{"compound": "Ti4NbGe3", "space_group": "I4/mcm", "method": "PET-MAD-S 1.6 (machine-learned potential)", "bulk modulus [GPa]": 124}
{"compound": "Sc4HfN4", "space_group": "I4/m", "system": "Ta-for-Hf substitution, 1/4 substitution", "method": "PET-OMat-S (machine-learned potential)", "substitution energy [eV]": 1.0}
{"compound": "TaCrAlC", "space_group": "P-6m2", "method": "PBEsol+DMFT", "largest lasting moment of a d shell in the paramagnet [μB]": 0.490, "largest instantaneous moment of a d shell [μB]": 1.989}
{"compound": "MoTe2", "space_group": "P-6m2", "system": "atomically thin sheet, 2L", "method": "HSE12", "electron effective mass [m_e]": 0.44}
{"compound": "CaYAgS3", "space_group": "P2_1/m", "system": "(1 0 0) facet, 14.6 Å thick film", "method": "MACE-MPA-0 (machine-learned potential)", "surface energy [J/m2]": 0.8}
{"compound": "Cd2Zn2Se3Te", "space_group": "Pm", "method": "DFT-r2SCAN", "lattice constant a [Å]": 7.342, "lattice constant b [Å]": 4.233, "lattice constant c [Å]": 13.96}
{"compound": "Cd2SeTe", "space_group": "Pmn2_1", "method": "HSE06@PBE", "calculated smallest direct gap [eV]": 1.095}
{"compound": "D019 MoCo3", "space_group": "P63/mmc", "method": "HISS", "density of states within about 0.4 eV of the Fermi level [states/eV per atom]": 0.537, "spin polarisation near the Fermi level [%]": 21.11, "largest spin moment on one atom [μB]": 1.649}
{"compound": "Pt4Au5", "space_group": "I4/mmm", "method": "SevenNet-l3i5 (machine-learned potential)", "remark": "without LO-TO splitting", "highest zone-center phonon [cm-1]": 119}
{"compound": "Zr5MnSb3", "space_group": "P6_3/mcm", "system": "Ti-for-Zr substitution (8-fold site), 1/20 substitution", "method": "DFT-r2SCAN", "lattice constant a [Å]": 8.652, "lattice constant c [Å]": 5.799, "mean distance from the doped site to its 8 nearest neighbours [Å]": 2.983, "change in volume per atom [%]": -1.056}
{"compound": "TiAu2Zn2", "space_group": "Cmcm", "system": "(010) surface, 8.6 Å film", "method": "r2SCAN+SOC", "calculated band gap [eV]": 0.0}
{"compound": "Ti2VO6", "space_group": "Pnnm", "system": "(1 0 0) facet, 7.0 Å thick film", "method": "HSE12s", "magnetic moment [μB/atom]": 0.1}
{"compound": "CaAg2Ga", "space_group": "Pnma", "system": "(1 0 0) facet, 7.7 Å thick film", "method": "MS-B86bl", "work function [eV]": 2.7}
{"compound": "Mg3Cd3S5Se", "space_group": "Pm", "system": "Al-for-Mg substitution (site 3 of 3), 1/6 substitution", "method": "DFT-r2SCAN", "lattice constant a [Å]": 7.105, "lattice constant b [Å]": 4.108, "lattice constant c [Å]": 10.14, "mean distance from the doped site to its 4 nearest neighbours [Å]": 2.322, "change in volume per atom [%]": 0.473}
{"compound": "Cu2HgSnSe2Te2", "space_group": "C2", "system": "Bi-for-Se substitution, 1/8 substitution", "method": "DFT-r2SCAN", "density of states within about 0.4 eV of the Fermi level [states/eV per atom]": 0.193}
{"compound": "SrIr4Zn8", "space_group": "C2/m", "system": "neutral Ir on the Zn site (next to 4 Ir and 6 Zn), 26-atom supercell", "method": "r2SCAN+SOC", "density of states within about 0.4 eV of the Fermi level [states/eV per atom]": 0.455}
{"compound": "Nb2O2F3", "space_group": "C2/c", "system": "(0 0 1) facet, 10.7 Å thick film", "method": "DFT-r2SCAN", "calculated band gap [eV]": 0.5}
{"compound": "BaCoSe2O8", "space_group": "R-3", "system": "neutral O-site vacancy (4-fold site), 36-atom supercell", "method": "DFT-r2SCAN", "calculated widest gap near the Fermi level [eV]": 1.770, "calculated gap between filled and empty levels [eV]": 1.770}
{"compound": "InSn", "space_group": "P-6m2", "system": "Ga-for-In substitution, 1/18 substitution", "method": "HISS", "remark": "doubtful", "density of states within about 0.4 eV of the Fermi level [states/eV per atom]": 0.411}
{"compound": "Y3Au2Al3", "space_group": "P-62m", "method": "DFT-r2SCAN", "formation energy [eV/atom]": -0.7}
{"compound": "BiSbSe3", "space_group": "Pmn2_1", "system": "neutral Se-site vacancy (site 3 of 6), 40-atom cell, μ_i = μ_i(pure element)", "method": "DFT (LDA)", "remark": "doubtful: it includes the strain energy of another functional's geometry", "formation energy [eV]": 1.7}
{"compound": "Pd10AgAu", "space_group": "P4/mmm", "method": "DFT-PBEsol", "volume [Å³/atom]": 15}
{"compound": "MgRh2Al", "space_group": "P4/mmm", "method": "PBEsol+DMFT", "calculated band gap [eV]": 0.0}
{"compound": "Pd3AuBi2Sb6", "space_group": "R-3", "system": "Pb-for-Bi substitution, 1/8 substitution", "method": "DFT-HSE06", "remark": "doubtful: it includes the strain energy of another functional's geometry", "substitution energy [eV]": 0.1}